Simulation summary

1. triclinic HgAuO2 (P-1): r2SCAN with spin–orbit coupling r2SCAN gap with the coupling 0.57 eV
2. tetragonal Sc3Ni2Ga (P4/mmm): r2SCAN elastic constant (C11) 161 GPa, elastic constant (C12) 70.1 GPa, elastic constant (C13) 85.1 GPa, elastic constant (C33) 136 GPa, elastic constant (C44) 58.9 GPa, elastic constant (C66) 55.1 GPa
3. monoclinic PdSe2O5 (C2/c): r2SCAN with spin–orbit coupling valence spin splitting 0.00 meV, valence spin splitting coefficient α 0.00 eV Å, conduction spin splitting 0.00 meV, conduction spin splitting coefficient α 0.00 eV Å
4. tetragonal LaFeGeH (P4/nmm): r2SCAN nearest neighbours (La–H) 2.46 Å, nearest neighbours (Fe–Ge) 2.48 Å
5. monoclinic Ba3BiPu2O9 (Cm): r2SCAN+U largest spin moment within a sphere 3.52 μB
6. monoclinic CoRuS4 (P21/c): r2SCAN mean Bader charge (Co) 0.75 e, mean Bader charge (Ru) 0.69 e, mean Bader charge (S) -0.36 e
7. monoclinic GaZrF5 (P21/c): r2SCAN elastic constant (C44) 56.8 GPa, elastic constant (C55) 17.1 GPa, elastic constant (C66) 19.6 GPa, elastic constant (C15) -5.3 GPa, elastic constant (C25) -17.9 GPa, elastic constant (C35) -30.6 GPa
8. cubic HfTaFeCo (F-43m): r2SCAN plasma frequency 3.98 eV, rms Fermi velocity 4.13 ×10⁵ m/s, resistivity times mean free path 13.5 ×10⁻¹⁶ Ω m², spin polarisation of current 47 %
9. LaCu3Pd4O12 (Im-3): r2SCAN calculated band gap 0.00 eV
10. cubic Ta3Mo5 (Im-3m): r2SCAN states at Fermi level with spin-orbit coupling 0.47 per eV per atom
11. Li8TcO6 (R-3): r2SCAN volume 8.4 Å³ per atom
12. LaIrAsF (P4/nmm): r2SCAN states at the Fermi level per eV per atom of its element (La 5d) 0.22, states at the Fermi level per eV per atom of its element (La 4f) 0.041, states at the Fermi level per eV per atom of its element (Ir 5d) 0.16, states at the Fermi level per eV per atom of its element (As 4s) 0.001, states at the Fermi level per eV per atom of its element (As 4p) 0.10, states at the Fermi level per eV per atom of its element (F 2p) 0.008
13. tetragonal YNi4In8 (I4/mmm): r2SCAN states at the Fermi level per eV per atom of its element (Y 4d) 0.65, states at the Fermi level per eV per atom of its element (Ni 3d) 0.55, states at the Fermi level per eV per atom of its element (In 5s) 0.046, states at the Fermi level per eV per atom of its element (In 5p) 0.18
14. triclinic Hg2PuCl8 (P-1): r2SCAN+rVV10 hole mass within layers 3.5 m_e, hole density of states mass 2.9 m_e, effective density of valence states at 300 K 1.3e+20 per cm³, distance to the next valence band of its spin 0.01 eV, distance to the valence top of the other spin 0.14 eV
15. monoclinic Sr2AgIn3 (Cm): r2SCAN field gradient Vzz (Ag) 6.05 ×10²¹ V/m², field gradient's asymmetry (Ag) 0.17
16. trigonal ErH2Cl (P-3m1): r2SCAN+rVV10 field gradient Vzz (Cl) 0.31 ×10²¹ V/m², field gradient's asymmetry (Cl) 0.00, quadrupole coupling size (Cl) 0.613 MHz, highest NQR line (Cl) 0.307 MHz
17. cubic Cu3NiSe4 (P-43m): r2SCAN largest spin moment within a sphere 0.87 μB
18. monoclinic V3Sb2 (C2/m): r2SCAN magnetisation 0.24 T, spin polarisation at Fermi level -2 %
19. cubic CuNi4S8 (F-43m): r2SCAN reflectance (450 nm) 46 %, reflectance (550 nm) 51 %, reflectance (633 nm) 51 %, reflectance (650 nm) 52 %
20. monoclinic Zr4Co3Si (Pm): r2SCAN energy of formation -0.37 eV per atom
21. triclinic C13H16Ru (P-1): r2SCAN+rVV10 elastic constant (C45) 0.4 GPa, elastic constant (C46) -2.5 GPa, elastic constant (C56) -0.4 GPa
22. monoclinic lithium cerium tetraphosphate (C2/c): HSE06 sizes of the largest moments within atomic spheres (Ce) 0.95 μB
23. monoclinic Ca2RhBi2 (C2/m): r2SCAN+rVV10 mean Bader basin volume (Ca) 15.3 Å³, mean Bader basin volume (Rh) 27.3 Å³, mean Bader basin volume (Bi) 37.5 Å³
24. Pd2RhTe4 (C2/m): r2SCAN shear modulus 28.8 GPa, Young's modulus 78.2 GPa, Poisson ratio 0.36, density 8.55 g/cm³, hydrostatic bulk modulus 89.7 GPa, universal anisotropy index 0.43